Calculated properties

Si dangling bond backed by two O and one Si near the SiO2/Si(111) interface, 1.4 Å into the amorphous SiO2 from interface 1, total charge +1, reaction: Si-H + H in a bond of the channel → bare Si + H2; hybrid DFT (HSE06) (remark: one path at one site in one model; the reactants have a lower arrangement; this method missed its lab check); relative energy of the initial configuration (zero: isolated neutral dangling bond + gaseous H2 + hole at the top of the Si valence band) -0.89 eV